We ran r2SCAN+rVV10 on an O atom (in C6H15O3Si; bonded to C and Si; one of 3 alike) of reacted Si(OEt)4 (split into C6H15FO3Si (with F from the slab, with no bond to the surface) and C2H5O (on Si)) on F-terminated Si(100)-(2×1) (one F per dimer atom) (at a coverage of 0.85/nm²) (remark: other products may be lower) and found that its bond length O-C is 1.43 Å, its bond length O-Si is 1.61 Å and its height above the adsorbate-free surface's top heavy atom is 2.4 Å.
We ran r2SCAN+rVV10 on an O atom (bonded to C, and to Ti of the surface; one of 4 alike) of intact adsorbed dicobalt hexacarbonyl tert-butylacetylene on bare C54-TiSi2(001) (coverage 0.64 per nm²) (remark: the thin slab distorts; the surface is metastable, as it has a lower form; partly dissociated, with a bond stretched by over 18%) and found that its bond length O-C is 1.32 Å, its bond length O-Ti (to the surface) is 1.95 Å and its height above the adsorbate-free surface's top heavy atom is 1.9 Å.
We ran r2SCAN+rVV10 on an O atom (in CHO2; bonded to C, and to Zn of the surface; one of 2 alike) of the adsorbed product of the step OH* + HCOOH → O2CH* + H2O on hydroxylated wurtzite ZnO(0001), with 5.6 bridging OH per nm² (coverage 0.92 per nm²) (remark: the slab has an unscreened polarization field; the product may have lower forms) and found that its bond length O-C is 1.25 Å, its bond length O-Zn (to the surface) is 2.02 Å and its height above the adsorbate-free surface's top heavy atom is 0.6 Å.
When an O atom (in C2H6O3P; bonded to C and P; one of 2 alike) of the adsorbed product of the step O-H* + PO(OMe)3 → O-PO(OMe)2* + MeOH on α-cristobalite SiO2(101) with 4.9 single silanols per nm² (coverage 0.61 per nm²) is calculated with r2SCAN+rVV10 (remark: the product may have lower forms), the bond length O-C is 1.45 Å, the bond length O-P is 1.55 Å and the height above the adsorbate-free surface's top heavy atom is 2.4 Å.